Calculations on VIr3 (P63/mmc) with LDA (remark: doubtful: it includes the strain energy of another functional's geometry) yield an energy of formation of -0.5 eV per atom.

With PBEsol, we obtain for Ni3Ag3O4 (No. 166) a density of states within about 0.2 eV of the Fermi level of 0.618 states/eV per atom, a spin polarisation near the Fermi level of 12.77 % and a largest spin moment on one atom of 0.262 μB.

Calculations on HfSeTe (No. 156) with MS2 yield a density of states within about 0.2 eV of the Fermi level of 0.146 states/eV per atom.

Calculations on Na2MgSiTe4 (I-42m) (on the lattice of Na2MgSiSe4) with LDA+SOC yield a lowest optical phonon at the zone centre (negative if imaginary) of 66.82 cm⁻¹.

Calculations on Ca3InO (Pm-3m) with LDA+U yield a lowest optical phonon at the zone centre (negative if imaginary) of 115.3 cm⁻¹.

With HSE06, we obtain for Cs2KMoI6 (Fm-3m) an energy of formation of -1.2 eV per atom.

Calculations on Ca2AlIn3O8 (Pm) with LDA yield an energy of formation of -2.4 eV per atom.

Calculations on Ti5HfN6 (No. 164) with r2SCAN+SOC yield a volume of 10 Å³ per atom.